Computed values

compound & symmetry & system & method & aluminum-27 nuclear quadrupole coupling eQV_zz/h [MHz] & ∫(ρ↑ − ρ↓) dV over the atom's Voronoi cell [electrons] \\
\hline
wurtzite AlN & - & Zn–Zr defect pair (ZnAl–ZrAl), charge +1, spin 1/2, about Cs symmetry, nucleus: Al with 4 N at 1.87 to 1.90 Å, 1.9 Å from the atom with the most spin, mean of 2 alike & r²SCAN on HSE06 geometries & 4.46 & -0.003 \\
alpha-Al$_2$O$_3$ & R$\bar{3}$c, #167 & Ca–vacancy defect pair (CaAl–VO), charge 0, spin 1/2, about C1 symmetry, nucleus: Al with 5 O at 1.80 to 1.97 Å, 2.91 Å from the atom with the most spin & PBEsol on HSE06 geometries & 3.57 & 0.154 \\